## ordered Al$_{0.75}$In$_{0.25}$SF (P3m1)
r2SCAN+D3(BJ) results
c$_{13}$: 26.42 GPa
c$_{33}$: 29.59 GPa
c$_{44}$: 12.88 GPa
Poisson's ratio (Voigt–Reuss–Hill average): 0.299

## Co$_2$MnPd (P4/nmm)
LDA results
c$_{13}$: 213.5 GPa
c$_{33}$: 291.6 GPa
c$_{44}$: 139.9 GPa
maximum local spin moment: 2.028 μB
orbital magnetic moment μ$_L$ of the most magnetic species: 0.015 μB
Poisson's ratio (Voigt–Reuss–Hill average): 0.335

## Pb5MgSe3S3 (P4/mmm)
r²SCAN results
c$_{13}$: 14.84 GPa
c$_{33}$: 109.4 GPa
c$_{44}$: 9.83 GPa
Poisson's ratio (Voigt–Reuss–Hill average): 0.300
longitudinal sound velocity v$_l$ (polycrystalline): 3.387 km s⁻¹
polycrystalline shear wave velocity: 1.811 km s⁻¹

## SiSb$_4$Se$_7$ (P-3m1)
BEEF-vdW results
c$_{13}$: 5.93 GPa
c$_{33}$: 11.61 GPa
c$_{44}$: 5.65 GPa
Poisson's ratio (Voigt–Reuss–Hill average): 0.214

## Cs$_2$N$_3$I (P4/mbm), at the lattice parameters of Cs$_2$N$_3$Br
GGA-PBEsol results
c$_{13}$: 17.73 GPa
c$_{33}$: 31.87 GPa
c$_{44}$: 13.18 GPa
Poisson's ratio (Voigt–Reuss–Hill average): 0.299
longitudinal sound velocity v$_l$ (polycrystalline): 2.912 km s⁻¹
polycrystalline shear wave velocity: 1.559 km s⁻¹

## CoPtNi6 (P-6m2)
r²SCAN results
c$_{13}$: 145.9 GPa
c$_{33}$: 365.9 GPa
c$_{44}$: 57.85 GPa
maximum local spin moment: 2.103 μB
Poisson's ratio (Voigt–Reuss–Hill average): 0.381
longitudinal sound velocity v$_l$ (polycrystalline): 5.146 km s⁻¹

## Sc$_2$TiIn (P4/mmm)
HSE results
c$_{13}$: 72.53 GPa
c$_{33}$: 92.96 GPa
c$_{44}$: 89.17 GPa
Poisson's ratio (Voigt–Reuss–Hill average): 0.275
longitudinal sound velocity v$_l$ (polycrystalline): 5.256 km s⁻¹
polycrystalline shear wave velocity: 2.930 km s⁻¹

## Cd$_3$BeSe$_4$ (R3m)
HSE results
c$_{13}$: 38.54 GPa
c$_{33}$: 108.6 GPa
c$_{44}$: 16.32 GPa
Poisson's ratio (Voigt–Reuss–Hill average): 0.357
longitudinal sound velocity v$_l$ (polycrystalline): 3.793 km s⁻¹
polycrystalline shear wave velocity: 1.790 km s⁻¹

## Mn$_2$Hf$_2$CSi$_2$ (I4/mmm)
GGA-PBEsol results
c$_{13}$: 77.34 GPa
c$_{33}$: 415.7 GPa
c$_{44}$: 83.69 GPa
maximum local spin moment: 0.740 μB
Poisson's ratio (Voigt–Reuss–Hill average): 0.251
longitudinal sound velocity v$_l$ (polycrystalline): 6.139 km s⁻¹

## KTlZn$_2$P$_2$ (P-3m1)
GGA-PBEsol results
c$_{13}$: 17.19 GPa
c$_{33}$: 52.35 GPa
c$_{44}$: 19.19 GPa
Poisson's ratio (Voigt–Reuss–Hill average): 0.240
longitudinal sound velocity v$_l$ (polycrystalline): 3.979 km s⁻¹
polycrystalline shear wave velocity: 2.326 km s⁻¹

## Tl2CdSiS4 (I-42m), on the lattice of Tl2CdGeS4
r²SCAN results
c$_{13}$: 14.87 GPa
c$_{33}$: 95.35 GPa
c$_{44}$: 7.41 GPa
Poisson's ratio (Voigt–Reuss–Hill average): 0.331
longitudinal sound velocity v$_l$ (polycrystalline): 2.894 km s⁻¹
polycrystalline shear wave velocity: 1.456 km s⁻¹

## Co$_2$Cu$_3$ (R-3m)
r²SCAN results
c$_{13}$: 103.1 GPa
c$_{33}$: 321.3 GPa
c$_{44}$: 58.04 GPa
maximum local spin moment: 1.892 μB
Poisson's ratio (Voigt–Reuss–Hill average): 0.326
longitudinal sound velocity v$_l$ (polycrystalline): 5.495 km s⁻¹